monoclinic HfO2 (P21/c, No. 14), S_O–Ta_Hf pair, charge 0, spin 1/2, on the O site with 3 Hf at a mean 2.08 Å, about C1 symmetry, nucleus: Hf with 7 O at 2.04 to 2.23 Å, 3.49 Å from the atom with the most spin
functional: r2SCAN on HSE06 geometries
Voronoi spin population of the atom: 0.007 electrons

4H-SiC (P63mc, No. 186), F replacing C complexed with vanadium replacing Si, 4H polytype, charge +1, spin 3/2, on the hexagonal site of C and the quasi-cubic site of Si, about C1 symmetry, nucleus: V with 3 C at 2.00 to 2.04 Å and 1 F at 2.05 Å, part of the defect and with the most spin
functional: r2SCAN on HSE06 geometries
remark: this charge is never the stable one; a state with opposed spins is lower; the ground state is unsure
Voronoi spin population of the atom: 1.955 electrons